| Formula | Symmetry | System | Functional | Density of states N(E) averaged over approximately E_F ± 0.2 eV [states/eV per atom] | Average v_F [10⁵ m/s] | DOS spin polarization near E_F [%] | Maximum local spin moment [Bohr magnetons] |
|---|---|---|---|---|---|---|---|
| cubic Co2 Fe1 Ga1 | Fm-3m, No. 225 | at 6 GPa | BLYP | 0.263 | 6.296 | 57.87 | 2.777 |